First-principles data

formula  system  method  remark  result
transfer of the acac ligand from Ir(acac)* to O*, forming Ir* and CH$_{3}$C(O)$_{2}$CHC(CH$_{3}$)O* on iridium (100)  acac: acetylacetonate  RPBE//rev-vdW-DF2  this method puts whole depositions too far uphill  reaction energy (each species adsorbed separately) 0.52 eV
loss of one H atom from adsorbed NH$_{3}$ to the Rh(111) surface, leaving NH$_{2}$* and H*, at an oxygen precoverage of 11.9 atoms per nm²  A = 1.01 nm²  rev-vdW-DF2  not checked against measurements  reaction energy (each species adsorbed separately) 1.49 eV
N(CH$_{3}$)$_{2}$* → CH$_{3}$NCH$_{2}$* + H* on Al/Ru-terminated RuAl(110)  -  r2SCAN+rVV10//rev-vdW-DF2  not checked against measurements; the slab's lower magnetic state isn't used  reaction energy (each species adsorbed separately) -0.88 eV
borosilicate glass with four B to 15 Si (modelled as Si30B8O72)  reaction B-O + HCl → B-Cl + H-O of one molecule with one B-O bond, at one 1.36 Å bond picked as typical, with the attacked B bonded to 3 O, and the leaving O to 1 B and 1 Si at an angle of 149° to the bond  r2SCAN on r2SCAN+rVV10 geometries  the same calculation in r2SCAN+rVV10 missed its lab check on reaction energies; the glass is a bond-switching model; the attacked bond doesn't fully break  reaction energy (from the free gas and the empty glass, negative if favourable) 0.72 eV